Simulation summary

InGaZnO4 in a low-density amorphous state at 5.53 g/cm³, O atom (bonded to 1 In, 1 Ga and 2 Zn; 3.09 Å from the defect) at interstitial H (charge -1; as H on metal; nearest metals Zn at 1.7 Å, Zn at 1.9 Å, Zn at 2.1 Å, Ga at 2.7 Å and Zn at 2.7 Å) by r²SCAN (remark: such values missed their lab check; a learned potential made the glass; usually not the lowest form at this charge) → NQCC C_Q for ¹⁷O 2.21 MHz, EFG asymmetry parameter η 0.70